Calculated properties

CdZnO2 (space group R-3m) | DFT (PBEsol) | bulk modulus 164 GPa
CoVAs2 (space group Pmn21) | MACE-MPA-0 (machine-learned potential) | bulk modulus 129 GPa
Li2MgSn (space group P4/mmm) | DFT (PBE) | bulk modulus 32 GPa
CuCd₂ZnO₄ (space group P3m1) | PET-OMat-S (machine-learned potential) | bulk modulus 100 GPa
SrMgTe₄ (space group P2₁/c) | DFT (PBE) | bulk modulus 31 GPa
rock-salt TiC (space group Fm-3m) | DFT (PBEsol) | bulk modulus 271 GPa [experiment: bulk modulus = 241 GPa (single crystal, 298 K)]
Sc3In2AlN6 (space group P3m1) | PET-MAD-S 1.6 (machine-learned potential) | bulk modulus 145 GPa
AgWO₃ (space group Pm-3m) | DFT (PBEsol) | bulk modulus 241 GPa